intermetallic Ba₄AuGa [P4/mmm, No. 123] | DFT-PBEsol | mean atomic volume 40.1 A^3/atom
ordered Ge₀.₆₂₅Si₀.₃₇₅ [R3m, No. 160] | GFN1-xTB (tight binding) | mean atomic volume 23.5 A^3/atom
Cs2KMoBrF5 [I4mm], +3% biaxial strain in the (001) plane | GAM | mean atomic volume 25.9 A^3/atom
manganese iron oxide (MnFeO₂) [P4/mmm, No. 123] | vdW-DF-cx | mean atomic volume 11.0 A^3/atom